At the DFT (PBEsol) level, Na$_{2}$TaNbO$_{6}$ (Amm2, no. 38) shows a computed electronic band gap of 3.77 eV.